{"compound": "amorphous HfO2 surface bearing 6.7 OH groups per nm²", "system": "reaction O-H* + Hf(MeCp)2Me(OMe) → O-Hf(MeCp)2Me* + MeOH (Hf(MeCp)2Me(OMe) = methoxo(methyl)bis(methylcyclopentadienyl)hafnium) at a full inhibitor layer of bis(dimethylamino)dimethylsilane (bound by SiMe2(NMe2)2 + H* → SiC4H12N* + C2H7N; 1.7 per nm²), less one molecule per cell,, in-plane cell area 1.19 nm², pressure of the gas 10 Pa", "method": "transition-state theory on rev-vdW-DF2//r2SCAN+rVV10", "remark": "not checked against measurements; one patch of a glass that a learned potential made; with estimated vibrations", "Arrhenius activation energy of the surface reaction starting from the adsorbed state at 250 °C [eV]": 1.10, "log10[k(250 °C)/s⁻¹] for the adsorbed precursor state reacting": -0.8, "log10 of the reactive sticking probability at 250 °C": -8.8}
{"compound": "Cu (111), bare", "system": "reaction [C4H9S]* + MoO2Cl2 → Cl* + [C4H9S]MoO2Cl at a full inhibitor layer of butanethiol (bound by BuSH → C4H9S* + ½ H2; 6.1 per nm²), less one molecule per cell,, in-plane cell area 1.48 nm², pressure of the gas 10 Pa", "method": "transition-state theory on r2SCAN+rVV10", "remark": "not checked against measurements; from a constrained structure, not a true saddle; the top may be a constrained point on the way into the layer; with estimated vibrations", "Arrhenius activation energy of the surface reaction starting from the adsorbed state at 400 °C [eV]": 0.64, "log10 A (s⁻¹), reaction from the adsorbed state, 400 °C": 12.4, "log10[k(400 °C)/s⁻¹] for the adsorbed precursor state reacting": 7.6, "common logarithm of the rate coefficient for the reverse process (per second) at 400 °C": 10.1, "log10 of the reactive sticking probability at 400 °C": -2.2}
{"compound": "Ru (0001), bare", "system": "reaction Ru(tmm)(CO)3 → Ru(tmm)(CO)2* + CO* (Ru(tmm)(CO)3 = tricarbonyl(trimethylenemethane)ruthenium) at a full inhibitor layer of benzenethiol (bound by PhSH → C6H5* + S* + ½ H2; 1.9 per nm²), in-plane cell area 1.57 nm², pressure of the gas 10 Pa", "method": "transition-state theory on rev-vdW-DF2//r2SCAN+rVV10", "remark": "not checked against measurements; from a constrained structure, not a true saddle; the inhibitors move aside, over an unknown barrier; the top may be a constrained point on the way into the layer; with estimated vibrations", "Arrhenius activation energy of the surface reaction starting from the adsorbed state at 250 °C [eV]": 1.21, "log10[k(250 °C)/s⁻¹] for the adsorbed precursor state reacting": 1.2, "common logarithm of the rate coefficient for the reverse process (per second) at 250 °C": -4.0, "log10 of the reactive sticking probability at 250 °C": -12.4}
{"compound": "amorphous Si3N4 with 4.3 NH2 and 4.3 NH per nm²", "system": "reaction N-H* + HfCl4 → N-HfCl3* + HCl at a full inhibitor layer of butanoic acid (bound by nPrCOOH + NH2* → C4H7O2* + NH3; 4.3 per nm²), less one molecule per cell,, 1.16 nm² cell, gas at 10 Pa", "method": "transition-state theory on optB88-vdW//r2SCAN+rVV10", "remark": "not checked against measurements; its edge-sharing tetrahedra may be unusually reactive; one patch of a glass that a learned potential made; the slab has a lower form; with estimated vibrations", "Arrhenius activation energy of the surface reaction starting from the adsorbed state at 250 °C [eV]": 1.65, "log10[k(250 °C)/s⁻¹] for the adsorbed precursor state reacting": -2.7, "common logarithm of the rate coefficient for the reverse process (per second) at 250 °C": 7.7, "log10 of the reactive sticking probability at 250 °C": -6.2}
{"compound": "bare W(110)", "system": "reaction [S]* + Mo(NMe2)4 → NMe2* + [S]Mo(NMe2)3* (Mo(NMe2)4 = tetrakis(dimethylamido)molybdenum) at a full inhibitor layer of butanethiol (bound by BuSH → C4H9* + S* + ½ H2; 2.7 per nm²), 1.48 nm² cell, gas at 10 Pa", "method": "transition-state theory on optB88-vdW//r2SCAN+rVV10", "remark": "not checked against measurements; from a constrained structure, not a true saddle; the top may be a constrained point on the way into the layer; with estimated vibrations", "Arrhenius activation energy of the surface reaction starting from the adsorbed state at 250 °C [eV]": 0.81, "log10[k(250 °C)/s⁻¹] for the adsorbed precursor state reacting": 4.3, "common logarithm of the rate coefficient for the reverse process (per second) at 250 °C": 7.8, "log10(forward TOF / s⁻¹) at 250 °C, without the back reaction": 0.1}
{"compound": "Mo (110), bare", "system": "reaction [C5H14NSi]* + Mo(NtBu)2(NMe2)2 → NMe2* + [C5H14NSi]Mo(NtBu)2(NMe2)* (Mo(NtBu)2(NMe2)2 = bis(tert-butylimido)bis(dimethylamido)molybdenum) at a full inhibitor layer of (dimethylamino)trimethylsilane (bound by SiMe3(NMe2) → SiC5H14N* + ½ H2; 2.0 per nm²), in-plane cell area 1.54 nm², pressure of the gas 10 Pa", "method": "transition-state theory on r2SCAN+rVV10", "remark": "not checked against measurements; with estimated vibrations", "Arrhenius activation energy of the surface reaction starting from the adsorbed state at 250 °C [eV]": 1.30, "log10 A (s⁻¹), reaction from the adsorbed state, 250 °C": 9.5, "log10[k(250 °C)/s⁻¹] for the adsorbed precursor state reacting": -3.0, "common logarithm of the rate coefficient for the reverse process (per second) at 250 °C": 2.5, "log10(forward TOF / s⁻¹) at 250 °C, without the back reaction": -7.2}
{"compound": "methylated amorphous SiO2 with 2.8 × 10¹⁴ Si-CH3/cm² and 1.4 × 10¹⁴ OH/cm² (SiOCH model)", "system": "reaction O-H* + Ru(dmpd)2 → O-Ru(dmpd)* + Hdmpd (Ru(dmpd)2 = bis(2,4-dimethylpentadienyl)ruthenium) at a full inhibitor layer of (dimethylamino)trimethylsilane (bound by SiMe3(NMe2) + H* → SiC3H9* + C2H7N; 0.7 per nm²), in-plane cell area 1.45 nm², pressure of the gas 10 Pa", "method": "transition-state theory on ωB97M-V//r2SCAN+rVV10", "remark": "not checked against measurements; one patch of a glass that a learned potential made; the slab may have a lower form; with estimated vibrations", "Arrhenius activation energy of the surface reaction starting from the adsorbed state at 250 °C [eV]": 1.68, "log10[k(250 °C)/s⁻¹] for the adsorbed precursor state reacting": -2.2, "common logarithm of the rate coefficient for the reverse process (per second) at 250 °C": 7.0, "Arrhenius activation energy of the gaseous product's desorption step, 250 °C [eV]": 0.78, "log10 of the rate coefficient for desorption of the gaseous product in s⁻¹ at 250 °C": 12.3, "log10 of the reactive sticking probability at 250 °C": -15.1}
{"compound": "Ge(100)-(2×1) with H-Ge-Ge-H surface dimers (one H per dimer atom)", "system": "reaction Ge-H* + BuSH → Ge-SBu* + H2 (BuSH = butanethiol), in-plane cell area 1.28 nm², pressure of the gas 10 Pa", "method": "transition-state theory on r2SCAN+rVV10", "remark": "this method missed its lab check on sticking probabilities", "Arrhenius activation energy of the surface reaction starting from the adsorbed state at 250 °C [eV]": 1.57, "log10 A (s⁻¹), reaction from the adsorbed state, 250 °C": 12.2, "log10[k(250 °C)/s⁻¹] for the adsorbed precursor state reacting": -2.9, "common logarithm of the rate coefficient for the reverse process (per second) at 250 °C": -8.2, "log10 of the reactive sticking probability at 250 °C": -16.8}
{"compound": "amorphous Ta2O5 surface bearing 4.7 OH groups per nm²", "system": "reaction [C2H5O]* + Hf(NMe2)4 → NMe2* + [C2H5O]Hf(NMe2)3 (Hf(NMe2)4 = tetrakis(dimethylamido)hafnium) at a full inhibitor layer of ethanol (bound by EtOH + OH* → C2H5O* + H2O; 4.7 per nm²), in-plane cell area 1.27 nm², pressure of the gas 10 Pa", "method": "transition-state theory on ωB97M-V//r2SCAN+rVV10", "remark": "not checked against measurements; from a constrained structure, not a true saddle; one patch of a glass that a learned potential made; the products lie above the transition state; the slab has a lower form; with estimated vibrations", "Arrhenius activation energy of the surface reaction starting from the adsorbed state at 250 °C [eV]": 0.99, "log10[k(250 °C)/s⁻¹] for the adsorbed precursor state reacting": 3.5, "log10 of the reactive sticking probability at 250 °C": -6.3}
{"compound": "amorphous Al2O3 surface bearing 7.2 OH groups per nm²", "system": "reaction Mo(CO)6 → Mo(CO)5* + CO at a full inhibitor layer of 1,2,4-triazole (bound by triazole + OH* → C2H2N3* + H2O; 2.7 per nm²), in-plane cell area 1.11 nm², pressure of the gas 10 Pa", "method": "transition-state theory on ωB97M-V//r2SCAN+rVV10", "remark": "not checked against measurements; one patch of a glass that a learned potential made; the slab has a lower form; with estimated vibrations", "Arrhenius activation energy of the surface reaction starting from the adsorbed state at 250 °C [eV]": 1.58, "log10[k(250 °C)/s⁻¹] for the adsorbed precursor state reacting": -3.3, "common logarithm of the rate coefficient for the reverse process (per second) at 250 °C": 6.7, "log10 of the reactive sticking probability at 250 °C": -12.4}
{"compound": "amorphous TiO2 with 4.1 OH per nm²", "system": "reaction Ru(tmm)(CO)3 → Ru(tmm)(CO)2* + CO (Ru(tmm)(CO)3 = tricarbonyl(trimethylenemethane)ruthenium) at a full inhibitor layer of acetylacetone (enol) (bound by Hacac + OH* → C5H7O2* + H2O; 2.0 per nm²), less one molecule per cell,, 1.46 nm² cell, gas at 10 Pa", "method": "transition-state theory on HSE06-D3(BJ)//r2SCAN+rVV10", "remark": "not checked against measurements; from a constrained structure, not a true saddle; one patch of a glass that a learned potential made; with estimated vibrations", "Arrhenius activation energy of the surface reaction starting from the adsorbed state at 250 °C [eV]": 1.87, "log10[k(250 °C)/s⁻¹] for the adsorbed precursor state reacting": -5.3, "common logarithm of the rate coefficient for the reverse process (per second) at 250 °C": 5.3, "log10 of the reactive sticking probability at 250 °C": -15.5}
{"compound": "m-ZrO2(-111) hydroxylated with 4.5 bridging OH nm⁻²", "system": "reaction [C4H10O3P]H* + Ru(EtCp)2 → [C4H10O3P]Ru(EtCp)* + EtCpH (Ru(EtCp)2 = bis(ethylcyclopentadienyl)ruthenium) at a full inhibitor layer of butylphosphonic acid (bound by BuPO3H2 + OH* → PC4H10O3* + H2O; 4.5 per nm²), in-plane cell area 1.33 nm², pressure of the gas 10 Pa", "method": "transition-state theory on r2SCAN+rVV10", "remark": "not checked against measurements; the reference layer relaxed to a lower form; with estimated vibrations", "Arrhenius activation energy of the surface reaction starting from the adsorbed state at 250 °C [eV]": 2.94, "log10 A (s⁻¹), reaction from the adsorbed state, 250 °C": 12.5, "log10[k(250 °C)/s⁻¹] for the adsorbed precursor state reacting": -15.9, "common logarithm of the rate coefficient for the reverse process (per second) at 250 °C": 4.7, "Arrhenius activation energy of the gaseous product's desorption step, 250 °C [eV]": 1.00, "log10 of the pre-exponential factor for product desorption in s⁻¹ at 250 °C": 16.3}
{"compound": "bare TiN(100)", "system": "reaction [C2F3O2]* + MoO2Cl2 → Cl* + [C2F3O2]MoO2Cl* at a full inhibitor layer of CF3COOH (bound by CF3COOH → C2O2F3* + ½ H2; 5.6 per nm²), 1.78 nm² cell, gas at 10 Pa", "method": "transition-state theory on rev-vdW-DF2//r2SCAN+rVV10", "remark": "not checked against measurements; from a constrained structure, not a true saddle; with estimated vibrations", "Arrhenius activation energy of the surface reaction starting from the adsorbed state at 400 °C [eV]": 3.71, "log10[k(400 °C)/s⁻¹] for the adsorbed precursor state reacting": -17.2, "log10 of the reactive sticking probability at 400 °C": -33.2}
{"compound": "Cu2O(100) surface bearing 5.6 bridging OH groups per nm², representing the native oxide of copper", "system": "reaction O-H* + RuCpEt(CO)2 → O-RuEt(CO)2* + CpH (RuCpEt(CO)2 = dicarbonyl(cyclopentadienyl)(ethyl)ruthenium), in-plane cell area 1.43 nm², pressure of the gas 10 Pa", "method": "transition-state theory on rev-vdW-DF2//r2SCAN+rVV10", "remark": "this method missed its lab check on sticking probabilities; a higher saddle may lie on the way", "Arrhenius activation energy of the surface reaction starting from the adsorbed state at 250 °C [eV]": 1.31, "log10[k(250 °C)/s⁻¹] for the adsorbed precursor state reacting": -0.6, "common logarithm of the rate coefficient for the reverse process (per second) at 250 °C": 11.4, "log10 of the reactive sticking probability at 250 °C": -13.1}
{"compound": "Pt (111), bare", "system": "reaction [C5H6O2]H* + Hf(NMe2)4 → [C5H6O2]Hf(NMe2)3* + HNMe2 (Hf(NMe2)4 = tetrakis(dimethylamido)hafnium) at a full inhibitor layer of acetylacetone (enol) (bound by Hacac → C5H7O2* + ½ H2; 2.4 per nm²), in-plane cell area 1.67 nm², pressure of the gas 10 Pa", "method": "transition-state theory on rev-vdW-DF2//r2SCAN+rVV10", "remark": "not checked against measurements; with estimated vibrations", "Arrhenius activation energy of the surface reaction starting from the adsorbed state at 250 °C [eV]": 0.14, "log10[k(250 °C)/s⁻¹] for the adsorbed precursor state reacting": 11.7, "common logarithm of the rate coefficient for the reverse process (per second) at 250 °C": -0.8, "Arrhenius activation energy of the gaseous product's desorption step, 250 °C [eV]": 0.66, "log10 of the rate coefficient for desorption of the gaseous product in s⁻¹ at 250 °C": 11.2, "log10 of the reactive sticking probability at 250 °C": -4.5}